First-principles data

formula & symmetry & functional & result \\
\hline
LiScPdSn & F-43m & hybrid DFT (HSE06) & calculated direct gap Eg^dir 1.17 eV; calculated band gap including spin-orbit coupling 0.60 eV; calculated min. direct gap (incl. SOC) 1.13 eV \\
CaMgSc4S8 & R3m & hybrid DFT (HSE06) & calculated direct gap Eg^dir 3.16 eV; calculated band gap including spin-orbit coupling 3.14 eV \\